Calculations on ScGa2N3 (Cmc21) with HSE06 hybrid DFT yield a formation enthalpy of -0.94 eV atom⁻¹. With rev-vdW-DF2, we obtain for Hg2TeO4 (P2/c) a formation enthalpy of -0.62 eV atom⁻¹.